DFT (PBEsol) gives orthorhombic SnCa2Te3 (No. 71) (uniaxial strain ε = +1% along [010]) (remark: without LO-TO splitting) a top zone-centre optical mode of 180 cm^-1.
HISS+SOC gives L12 TaRh3 (Pm-3m) (-1.2% uniaxial strain along [001]) (remark: without LO-TO splitting) a top zone-centre optical mode of 262 cm^-1.
HSE06+D3 predicts that Hf2SnSe6 (P-3m1) (+1.5% biaxial strain in the (0001) plane, other dimensions held) (remark: without LO-TO splitting) has a top zone-centre optical mode of 265 cm^-1.
r²SCAN+D3(BJ) predicts that rhombohedral SiSbSe3 (No. 148) (remark: without LO-TO splitting) has a top zone-centre optical mode of 545 cm^-1.